First-principles data

Within DFT (r2SCAN), vanadium substituting for molybdenum (15-fold site) in Fe7Mo6 μ phase (V doping level: 16.7%) (remark: doubtful) is found to have a DOS within ~0.4 eV of E_F of 0.933 states/eV per atom, a spin polarisation near the Fermi level of -4.01 %, a total spin magnetic moment of the cell of 14.37 μB and a maximum atom-resolved spin moment of 2.745 μB. A neutral titanium vacancy defect (site 2 of 2) in HfZrTi2N4 (space group I-4m2) (32-site supercell, all Δμ = 0 relative to the elemental phases) was studied in r²SCAN+SOC (remark: doubtful: it includes the strain energy of another functional's geometry), where its energy of formation equals 2.43 eV. Within HSE03, a sheet of CdHgZn2Cl8 is found to have a theoretical electronic band gap of 3.75 eV. Within PBE+D3, the (11-20) surface of HgZnTe2 (space group P3m1) (8.9 Å film) is found to have an EA of 3.81 eV. IrRhO4 (space group Cmmm) was studied in DFT (PBE), where its VRH Poisson's ratio equals 0.324, its longitudinal wave velocity of the polycrystalline aggregate equals 6.453 km s⁻¹, its polycrystalline transverse sound velocity equals 3.296 km s⁻¹ and its elastic-constant Debye temperature T_D equals 497.1 K. The (110) face of cubic boron monoarsenide (film 21.9 angstroms in thickness) was studied in PBE+D3(BJ), where its VBM depth below vacuum equals 4.99 eV. Within DFT (PBEsol), boron substituting for nitrogen (site 3 of 3) in HfZr4N5 (space group R-3m) (B doping level: 5%) is found to have a lattice parameter a of 3.219 angstrom, a unit-cell parameter c of 39.54 angstrom, an average of the 6 shortest interatomic distances from the doping site of 2.289 angstrom and a volumetric strain based on volume per atom of 0.952 %. A two-dimensional (2D) nanosheet of rhombohedral diantimony triselenide (space group R-3m) (2 ML) was studied in PBE+D3(BJ), where its ⟨d_NN⟩ equals 2.834 angstrom, its thickness between the outermost atoms equals 16.28 angstrom and its mean interlayer d-spacing equals 9.403 angstrom. Within DFT (PBEsol), the (010) face of CGeSi4 (space group Imm2) (film 3.6 angstroms in thickness) is found to have a theoretical electronic band gap of 0.25 eV. Neutral antisite titanium on the zirconium sublattice (site 2 of 2) in HfZr2TiSi4 (space group Pm) (32 atoms per supercell) was studied in DFT (r2SCAN), where its DOS within ~0.4 eV of E_F equals 0.321 states/eV per atom. Within DFT (PBE), the (110) face of Ni2CuAl (space group Pmm2) (film 8.3 angstroms in thickness) is found to have a DOS within ~0.2 eV of E_F of 0.638 states/eV per atom. A (0001) surface slab of Bi (elemental bismuth) (≈8-Å-thick layer) was studied in PBE+D3(BJ)+SOC, where its DOS within ~0.2 eV of E_F equals 0.165 states/eV per atom. A neutral O interstitial in SnPtS2Se2 (space group P3m1) (24-atom cell, from the pure elements) was studied in PBE+D3(BJ), where its energy of formation equals -0.66 eV. A (100) surface slab of TaAsP (~12 Å thick, indexed on the ordered crystal's axes, outermost As replaced by Si) was studied in DFT (r2SCAN) (remark: doubtful: the average over energy may be far from the value at the Fermi level itself, and can even change the other way), where its DOS within ~0.2 eV of E_F equals 0.318 states/eV per atom. The (100) face of Ni2InBi (space group Pmn21) (film 4.0 angstroms in thickness) was studied in optB88-vdW, where its electron work function equals 4.06 eV. A neutral titanium vacancy defect (next to 2 C and 4 N) in Ti4CN3 (space group Pm-3m) (32 atoms per supercell) was studied in DFT-LDA, where its DOS within ~0.4 eV of E_F equals 0.311 states/eV per atom. Within DFT (r2SCAN), a two-dimensional (2D) nanosheet of TaSeSI2 is found to have a VBM depth below vacuum of 5.18 eV. Within rSCAN, K3NaAg8S6 (space group Cm) (remark: doubtful: it includes the strain energy of another functional's geometry) is found to have an energy relative to the composition-weighted average of K2Ag4S3 and Na2Ag4S3 in their C2/m forms of 7.362 meV per atom. Within DFT-LDA, the (100) face of RuNi (space group C2/m) (film 16.7 angstroms in thickness) is found to have a ⟨d_NN⟩ of 2.503 angstrom, a film thickness measured between the outermost atomic centers of 14.59 angstrom and a shortest interatomic distance d_min of 2.499 angstrom. Within DFT (r2SCAN), the (110) surface of InGaAlP3 (space group C2221) (5.3 Å film) is found to have a surface formation energy of 0.97 J/m^2. The (11-20) surface of AlB2P2Sb (space group P3m1) (7.2 Å film) was studied in HSE06@PBE, where its theoretical direct band gap equals 1.324 eV. Within PW91, HfZrAl6 (space group Cmcm) (remark: doubtful: it includes the strain energy of another functional's geometry) is found to have an E_form of -0.44 eV/atom. A neutral O vacancy in a sheet of PbO (36-atom cell) was studied in DFT (PBE), where its VBM depth below vacuum equals 3.21 eV. Within DFT (r2SCAN), the (100) face of MnP-type nickel monosilicide (space group Pnma) (film 5.2 angstroms in thickness) is found to have an electron work function of 5.02 eV. As measured, NiSi (Pnma) has a work function of 4.82 eV. Within DFT (PBE), nitrogen substituting for oxygen (site 4 of 4) in MgZn2O3 (space group Pmm2) (1 out of 24) is found to have a lattice parameter a of 3.283 angstrom, a cell length b of 9.772 angstrom, a unit-cell parameter c of 4.605 angstrom, an average of the 4 shortest interatomic distances from the doping site of 2.023 angstrom and a volumetric strain based on volume per atom of 0.362 %. Within DFT (PBE), a neutral zirconium vacancy defect in HfZrC2 (space group P4/mmm) (32 atoms per supercell) is found to have a DOS within ~0.4 eV of E_F of 0.257 states/eV per atom. Within DFT (PBE), SrZnAlSi2 (space group P3m1) is found to have a DOS within ~0.2 eV of E_F of 0.372 states/eV per atom, a Voigt–Reuss–Hill shear modulus of 25.91 GPa, a Hill-averaged Young's modulus of 67.15 GPa, a c11 of 97.11 GPa, a c12 of 39.99 GPa and a c13 of 32.24 GPa. Fe3W (space group Fm-3m) was studied in DFT (PBEsol), where its theoretical electronic band gap equals 0.00 eV. A two-dimensional (2D) nanosheet of TaWMo2S8 (space group Cm) (2 ML) was studied in rev-vdW-DF2, where its cleavage energy equals 0.42 J/m^2. Within hybrid DFT (HSE06), a (001) film of HfNi4As2 (about 8 Å thick (on the ordered crystal's own axes), with Pt for the outermost Ni) is found to have a theoretical electronic band gap of 0.00 eV. A neutral carbon vacancy defect (site 4 of 5) in SnSi4C5 (space group R3m) (40 atoms per supercell) was studied in DFT (PBE), where its average displacement of first-nearest-neighbor atoms away from the defect site equals 0.119 angstrom and its largest host-atom relaxation distance equals 0.217 angstrom. A sheet of WMoO6 (space group Amm2) (1 layer) was studied in hybrid DFT (HSE06) (remark: doubtful), where its EA equals 8.64 eV.